DFT results

[ωB97M-V//ωB97X-D3(BJ)] gas-phase dissociative electron attachment e⁻ + GeMe2Et → GeMeEt + CH3⁻ (remark: not checked against measurements): minimum energy thermochemically required for the reaction at 0 K = 1.96 eV
[rev-vdW-DF2] reaction MoOF4(g) + 3 CH3CH2OH(g) → Mo(s) + 3 CH3CHO(g) + H2O(g) + 4 HF(g) (remark: this method missed its lab check, putting depositions too far uphill): reaction energy (electronic) = 3.90 eV, Gibbs free energy of reaction at 200 °C and 1 bar partial pressure of each gas = 0.75 eV, Gibbs free energy of reaction at 300 °C and 1 bar partial pressure of each gas = 0.18 eV, Gibbs free energy of reaction at 400 °C and 1 bar partial pressure of each gas = -0.40 eV